- Zn2InGa (Cmcm): r²SCAN reflectivity (450 nm) 87 %, reflectivity (550 nm) 86 %, reflectivity (633 nm) 85 %, reflectivity (650 nm) 85 %
- monoclinic La₂C₂Bi (C2/c): r²SCAN reflectivity (450 nm) 37 %, reflectivity (550 nm) 37 %, reflectivity (633 nm) 37 %, reflectivity (650 nm) 37 %
- tetragonal ordered Hf₀.₇₅Zr₀.₂₅Pt₃ (P4/mmm): r²SCAN reflectivity (450 nm) 58 %, reflectivity (550 nm) 53 %, reflectivity (633 nm) 62 %, reflectivity (650 nm) 63 %
- TaH2 (Fm-3m): r²SCAN reflectivity (450 nm) 43 %, reflectivity (550 nm) 46 %, reflectivity (633 nm) 53 %, reflectivity (650 nm) 53 %
- tetragonal NiZrHf₂ (P4/mmm): r²SCAN reflectivity (450 nm) 50 %, reflectivity (550 nm) 62 %, reflectivity (633 nm) 61 %, reflectivity (650 nm) 62 %
- orthorhombic BiAu₅Pd₆ (Immm): r²SCAN reflectivity (450 nm) 54 %, reflectivity (550 nm) 60 %, reflectivity (633 nm) 64 %, reflectivity (650 nm) 64 %
- monoclinic IrPtTe₄ (P2/m): r2SCAN+rVV10 reflectivity (450 nm) 55 %, reflectivity (550 nm) 53 %, reflectivity (633 nm) 54 %, reflectivity (650 nm) 55 %
- ScCu3Zn9 (C2/m): r²SCAN reflectivity (450 nm) 54 %, reflectivity (550 nm) 55 %, reflectivity (633 nm) 65 %, reflectivity (650 nm) 67 %
- Ba2Au3Sn (Imm2): r²SCAN reflectivity (450 nm) 48 %, reflectivity (550 nm) 45 %, reflectivity (633 nm) 47 %, reflectivity (650 nm) 48 %
- InN (F-43m): r²SCAN reflectivity (450 nm) 20 %, reflectivity (550 nm) 20 %, reflectivity (633 nm) 21 %, reflectivity (650 nm) 21 %
- tetragonal AgPdSrSi₂ (I-4m2): r²SCAN reflectivity (450 nm) 37 %, reflectivity (550 nm) 48 %, reflectivity (633 nm) 59 %, reflectivity (650 nm) 59 %
- tetragonal SnPd₆Sb (P4/mmm): r²SCAN reflectivity (450 nm) 63 %, reflectivity (550 nm) 66 %, reflectivity (633 nm) 67 %, reflectivity (650 nm) 66 %
- hexagonal Zn₅Dy (P6/mmm): r²SCAN reflectivity (450 nm) 52 %, reflectivity (550 nm) 55 %, reflectivity (633 nm) 54 %, reflectivity (650 nm) 54 %
- Mg5PdGa4 (P4/mmm): r²SCAN reflectivity (450 nm) 59 %, reflectivity (550 nm) 83 %, reflectivity (633 nm) 91 %, reflectivity (650 nm) 91 %
- monoclinic Ta₂CuSe₆ (C2/m): r2SCAN+rVV10 reflectivity (450 nm) 32 %, reflectivity (550 nm) 36 %, reflectivity (633 nm) 40 %, reflectivity (650 nm) 39 %
- orthorhombic ordered Ba₀.₅Ca₀.₅Ge₂ (Immm): r²SCAN reflectivity (450 nm) 46 %, reflectivity (550 nm) 39 %, reflectivity (633 nm) 37 %, reflectivity (650 nm) 37 %
- tetragonal ZnRu₅Sc₂B₂ (P4/mbm): r²SCAN reflectivity (450 nm) 45 %, reflectivity (550 nm) 42 %, reflectivity (633 nm) 54 %, reflectivity (650 nm) 56 %
- tetragonal ordered CaIr₂Sn₀.₅Ge₁.₅ (P-4m2): r²SCAN reflectivity (450 nm) 50 %, reflectivity (550 nm) 52 %, reflectivity (633 nm) 59 %, reflectivity (650 nm) 60 %
- Sc3Ta2WC6 (C2/m): r²SCAN reflectivity (450 nm) 42 %, reflectivity (550 nm) 45 %, reflectivity (633 nm) 47 %, reflectivity (650 nm) 47 %
- orthorhombic PtCrB (Cmcm): r²SCAN reflectivity (450 nm) 53 %, reflectivity (550 nm) 60 %, reflectivity (633 nm) 64 %, reflectivity (650 nm) 65 %
- orthorhombic GaIn₂Pd₈ (Immm): r²SCAN reflectivity (450 nm) 55 %, reflectivity (550 nm) 60 %, reflectivity (633 nm) 64 %, reflectivity (650 nm) 64 %
- Ni2IrPd (R-3m): r²SCAN reflectivity (450 nm) 65 %, reflectivity (550 nm) 73 %, reflectivity (633 nm) 73 %, reflectivity (650 nm) 74 %
- rhombohedral CuPdMgLa (R3m): r²SCAN reflectivity (450 nm) 42 %, reflectivity (550 nm) 52 %, reflectivity (633 nm) 62 %, reflectivity (650 nm) 63 %
- orthorhombic Co₃NbTi₄ (Pmmm): r²SCAN reflectivity (450 nm) 56 %, reflectivity (550 nm) 57 %, reflectivity (633 nm) 58 %, reflectivity (650 nm) 58 %
- tetragonal InAg₄Ba₂Ge₃ (P-4m2): r²SCAN reflectivity (450 nm) 37 %, reflectivity (550 nm) 44 %, reflectivity (633 nm) 58 %, reflectivity (650 nm) 60 %
- monoclinic In₃Mg₈ (C2/m): r²SCAN reflectivity (450 nm) 87 %, reflectivity (550 nm) 86 %, reflectivity (633 nm) 85 %, reflectivity (650 nm) 85 %
- tetragonal Zn₂AuPt (P4/mmm): r²SCAN reflectivity (450 nm) 48 %, reflectivity (550 nm) 59 %, reflectivity (633 nm) 74 %, reflectivity (650 nm) 76 %
- monoclinic Bi₂AuPdBa (P2₁/m): r2SCAN+rVV10 reflectivity (450 nm) 47 %, reflectivity (550 nm) 46 %, reflectivity (633 nm) 45 %, reflectivity (650 nm) 45 %
- cubic Ba₃SiO (Pm-3m): r2SCAN+rVV10 reflectivity (450 nm) 32 %, reflectivity (550 nm) 39 %, reflectivity (633 nm) 40 %, reflectivity (650 nm) 39 %
- RhIrPt2 (P4mm): r²SCAN reflectivity (450 nm) 75 %, reflectivity (550 nm) 77 %, reflectivity (633 nm) 79 %, reflectivity (650 nm) 79 %
- tetragonal AlV₃ (P4/mmm): r²SCAN reflectivity (450 nm) 54 %, reflectivity (550 nm) 55 %, reflectivity (633 nm) 56 %, reflectivity (650 nm) 57 %
- rhombohedral Rh₉Y₂Ca (R-3m): r²SCAN reflectivity (450 nm) 60 %, reflectivity (550 nm) 65 %, reflectivity (633 nm) 68 %, reflectivity (650 nm) 68 %